When the Zr-Zn-Al compound Zr₆ZnAl [P4/mmm, tetragonal] is calculated with DFT-r2SCAN, the Im ε_inter at ħω = 3 eV is 16 and the Im ε_inter at ħω = 5 eV is 6.0.
When the Ag-In-Ga compound AgIn₂Ga₂ [P4/mbm, tetragonal] is calculated with DFT-r2SCAN, the Ag-4d N(EF) per eV per Ag atom is 0.061, the In-5s N(EF) per eV per In atom is 0.13, the In-5p N(EF) per eV per In atom is 0.29, the Ga-4s N(EF) per eV per Ga atom is 0.10 and the Ga-4p N(EF) per eV per Ga atom is 0.37.
When RhBr2Cl [Fddd] is calculated with DFT-HSE06, the calculated minimum direct band gap is 2.95 eV and the bandgap calculated with spin–orbit coupling (SOC) is 2.83 eV.
When the Fe-Ir-Pt compound FeIr₂Pt [P2/m, monoclinic] is calculated with DFT-r2SCAN, the electronic density of states N(EF) with SO coupling is 0.75 per eV per atom and the spin-orbit-corrected cohesive energy E_coh is 5.76 eV per atom.
When CePdSb₂ (cerium palladium antimonide) [P4/nmm, tetragonal] is calculated with DFT-r2SCAN, the Ce-site μ_spin magnitude (incl. SOC) is 0.92 Bohr magnetons.
When the Zr-Co-Al compound Zr₂Co₃Al [P6₃/mmc, hexagonal] is calculated with DFT-r2SCAN, the perceptual lightness L* is 82, the colour parameter a* is -1, the b* is 1 and the CIELAB chroma is 1.
When the Fe-Co compound FeCo₂ [C2/m, monoclinic] is calculated with DFT-r2SCAN, the volume dependence of the magnetic moment, ∂ln m/∂ln V is 0.41 and the B is 199 GPa.
We ran DFT-r2SCAN on NaLiSnF₆ (sodium lithium tin fluoride) [P-31c, trigonal] and found that its E_form is -2.95 eV per atom.
We ran r²SCAN+rVV10 on Al₂Se₄Te [I4/m, tetragonal] and found that its n-type DOS effective mass is 2.8 m₀, its effective density of states for electrons at T = 300 K is 1.2e+20 cm^-3, its energy difference between the first and second conduction bands is 0.00 eV, its hole mass is 0.98 m₀, its hole density-of-states effective mass is 1.5 m₀ and its Nv at 300 K is 4.7e+19 cm^-3.
When V₂Fe₃Si (vanadium iron silicide) [P6₃/mmc, hexagonal] is calculated with DFT-r2SCAN, the V-3d N(EF) per eV per V atom is 1.50, the Fe-3d N(EF) per eV per Fe atom is 0.74 and the Si-3p N(EF) per eV per Si atom is 0.15.
We ran GW (G0W0 from r²SCAN) on Ba₂Zr₇O₁₆ (barium zirconium oxide) [R-3, rhombohedral] and found that its calculated electronic band gap is 5.77 eV.
When Cs₃TlTh₂Te₆ (cesium thallium thorium telluride) [C2/m, monoclinic] is calculated with r²SCAN+rVV10 shifted to the HSE06 gap, the static refractive index n(0) is 2.54, the ε_inf is 6.45, the n(589 nm) is 2.99, the long-wavelength birefringence is 0.227, the birefringence at 589 nm is 0.632 and the threshold energy for direct absorption of 1 per micrometer is 2.16 eV.
We ran DFT-r2SCAN on Ag₃RhF₇ (silver rhodium fluoride) [Cm, monoclinic] and found that its 4d-projected electron count per Ag site in the occupied bands is 9.8, its EF-referenced center of mass of the occupied Ag 4d partial DOS is -1.66 eV, its 4d-projected electron count per Rh site in the occupied bands is 6.9, its EF-referenced center of mass of the occupied Rh 4d partial DOS is -2.53 eV, its 2p-projected electron count per F site in the occupied bands is 5.6 and its EF-referenced center of mass of the occupied F 2p partial DOS is -4.46 eV.
We ran r²SCAN+rVV10 on AlTa₃Te₆ (aluminum tantalum telluride) [Pnma, orthorhombic] and found that its E_form is -0.45 eV per atom.
When PRu₂SiY [I4mm, tetragonal] is calculated with DFT-r2SCAN, the Im ε_inter at ħω = 0.5 eV is 18, the Im ε_inter at ħω = 0.75 eV is 25, the Im ε_inter at ħω = 1 eV is 27, the Im ε_inter at ħω = 1.25 eV is 12, the Im ε_inter at ħω = 1.5 eV is 9.2 and the Im ε_inter at ħω = 2 eV is 12.
We ran DFT-r2SCAN on SrYSi₃ (strontium yttrium silicide) [Cmcm, orthorhombic] and found that its bare Drude plasma energy is 3.34 eV, its minimum unscreened plasma energy over polarizations is 2.29 eV, its lowest-energy plasmon is 14.25 eV, its negative of the ratio of the real to the imaginary part of the permittivity at 633 nm is 0.17, its opaque-surface solar absorptance α_sol is 48 % and its visible light transmittance of a 10 nm film is 45 %.
When Pd₈In₂Se (palladium indium selenide) [P4/mmm, tetragonal] is calculated with DFT-r2SCAN, the abs. cross section per particle volume (small sphere in water, 400–700 nm) is 18 μm²/μm³ and the abs. cross section per particle volume (small sphere in water, 700–1350 nm) is 3.4 μm²/μm³.
When CsSmGeS4 [P212121] is calculated with r²SCAN+rVV10, the 11 component of the elastic stiffness tensor in Voigt notation is 51.8 GPa, the 12 component of the elastic stiffness tensor in Voigt notation is 14.8 GPa, the 13 component of the elastic stiffness tensor in Voigt notation is 10.3 GPa, the 22 component of the elastic stiffness tensor in Voigt notation is 67.0 GPa, the 23 component of the elastic stiffness tensor in Voigt notation is 10.7 GPa and the 33 component of the elastic stiffness tensor in Voigt notation is 47.1 GPa.
When the Hf-Pt-Zn compound Hf₂PtZn [Amm2, orthorhombic] is calculated with DFT-r2SCAN, the perceptual lightness L* is 79, the colour parameter a* is -3, the b* is 11 and the CIELAB chroma is 11.
When AsBi₃S₆ [P2₁/m, monoclinic] is calculated with r²SCAN+rVV10, the average Bader volume of Bi is 22.4 Å^3, the average Bader volume of As is 19.6 Å^3 and the average Bader volume of S is 28.4 Å^3.
We ran DFT-r2SCAN on MoMnP (molybdenum manganese phosphide) [P-62m, hexagonal] and found that its average Bader charge of Mo is 0.70 e, its average Bader charge of Mn is 0.49 e and its average Bader charge of P is -1.20 e.
When the Ba-Sr-Au compound Ba₂SrAu [Pnna, orthorhombic] is calculated with DFT-r2SCAN, the calculated electronic band gap is 0.00 eV.
We ran DFT-r2SCAN on the La-Zr-Cu compound LaZrCu₂ [P4/mmm, tetragonal] and found that its 3d-projected electron count per Cu site in the occupied bands is 9.6 and its EF-referenced center of mass of the occupied Cu 3d partial DOS is -3.27 eV.
When quaternary Heusler CoRuSiV is calculated with DFT-HSE06, the average electron effective mass is 0.52 m₀.
When the Hf-Rh-Pt-In compound HfRhPtIn [F-43m, cubic] is calculated with DFT-r2SCAN, the real relative permittivity (n² − k²) at 633 nm is 1.8 and the Im(ε) at 633 nm is 6.8.
When C₁₄H₉Cl₂N₃O₃S [P-1, triclinic] is calculated with r²SCAN+rVV10, the n-type DOS effective mass is 10 m₀, the effective density of states for electrons at T = 300 K is 8.4e+20 cm^-3, the energy difference between the first and second conduction bands is 0.00 eV, the hole mass is 46 m₀, the hole density-of-states effective mass is 14 m₀ and the Nv at 300 K is 1.3e+21 cm^-3.
We ran DFT-r2SCAN on Zr5Ga2Al [I4/mcm] and found that its main component Vzz of the EFG tensor at Ga is -4.17 ×10²¹ V/m², its EFG asymmetry parameter η at the Ga site is 0.68, its magnitude of CQ(Ga) is 17.2 MHz, its highest pure quadrupole resonance frequency of gallium is 9.25 MHz, its main component Vzz of the EFG tensor at Al is 0.29 ×10²¹ V/m² and its EFG asymmetry parameter η at the Al site is 0.00.
We ran r²SCAN+rVV10 on ZrTi2Se6 [C2/m] and found that its Im ε_inter at ħω = 0.5 eV is 3.1, its Im ε_inter at ħω = 0.75 eV is 8.1, its Im ε_inter at ħω = 1 eV is 8.6, its Im ε_inter at ħω = 1.25 eV is 9.6, its Im ε_inter at ħω = 1.5 eV is 19 and its Im ε_inter at ħω = 2 eV is 10.
When Ba₃Zn₅Sc₂O₁₁ (barium zinc scandium oxide) [F-43m, cubic] is calculated with DFT-r2SCAN, the energy above the ground-state hull is 0.0 meV per atom, the E_coh per atom is 5.05 eV per atom and the ρ is 5.72 g/cm3.
We ran DFT-r2SCAN on the 121Sb Mössbauer parameters of barium metaantimonate (BaSb₂O₆) [P-31m, trigonal] and found that its Sb Mössbauer isomer shift with respect to InSb is 7.91 mm/s, its electric quadrupole interaction parameter eQV_zz for antimony is -1.39 mm/s, its main component Vzz of the EFG tensor at Sb is 3.18 ×10²¹ V/m² and its EFG asymmetry parameter η at the Sb site is 0.00.
We ran r²SCAN+U on Cs₂TlUCl₈ (cesium thallium uranium chloride) [P2/m, monoclinic] and found that its average electron effective mass is 40.00 m₀.
We ran DFT-r2SCAN on the Sr-Pd-Al compound Sr₂PdAl₃ [R-3m, rhombohedral] and found that its density of electronic states at εF is 0.54 per eV per atom.